Simulation summary

We ran PBEsol on AgBi2S3Br (P21/m) (-2.4% uniaxial strain along [100]) and found that its volume is 23.1 Å³/atom.
We ran r2SCAN on Ag3Ni3Sn2 (P-6m2) and found that its density is 9.752 g/cm³, its mean distance to the nearest neighbour is 2.709 Å, its lattice constant a is 5.713 Å, its lattice constant c is 4.439 Å and its mean distance from the Ni site to its 12 nearest neighbours is 2.806 Å.